Calculated properties

RePt8Pb (P4/m, tetragonal); PBE; formation energy: 0.01 eV/atom
Lu2CoMnO6 (P2_1/c, monoclinic); r²SCAN+U; formation energy: -2.84 eV/atom
Fe3VO6 (Pna21); HSE06; formation energy: -1.99 eV/atom
Ba2SrAg3Sb3 (P6_322, hexagonal); r²SCAN+rVV10; density: 6.43 g/cm³; energy above competing phases: 9 meV/atom; cohesive energy: 3.60 eV/atom
ScTc2Si (Fm-3m, cubic); r2SCAN; density: 7.65 g/cm³; cohesive energy: 5.57 eV/atom; states at Fermi level: 1.01 per eV per atom
MnRuBr6 (R3, rhombohedral); r²SCAN+U+rVV10; formation energy: -0.69 eV/atom
Li2FeCrO4 (Imma, orthorhombic); PBE; largest atomic moment: 3.63 μB; magnetisation: 0.00 T; lead of parallel spins over the best other order: -64 meV per magnetic atom
Nb3Mn3C (I4_1md, tetragonal); r2SCAN; formation energy: -0.27 eV/atom
zincblende BaS; r²SCAN+rVV10; net magnetic moment: 0.00 μB/atom
KHS (P21/m); r2SCAN; volume: 23.1 Å³/atom
NaV2Br6 (Fdd2, orthorhombic); r²SCAN+U; net magnetic moment: 0.56 μB/atom
NaReO4 (Cmcm); HSE06; computed least direct gap: 5.91 eV
SnTeS4 (P-3m1); r²SCAN+rVV10; computed band gap: 0.65 eV
TaBS4 (I222, orthorhombic); r²SCAN+rVV10; net magnetic moment: 0.00 μB/atom
Sr3(BO3)P (P63/mmc); r2SCAN; formation energy: -2.57 eV/atom
KSb2 (C2/m, monoclinic); r²SCAN+rVV10; formation energy: -0.39 eV/atom